PET-OMAD-S (machine-learned potential) gives CdZn3Se3Te [R3m] an elastic stiffness constant C44 of 18.68 GPa, a ν_VRH of 0.324, a longitudinal wave speed cL in a polycrystal of 3.889 km/s, a vt (polycrystal) of 1.983 km/s and a Debye temperature ΘD from the average sound velocity of 225.8 K.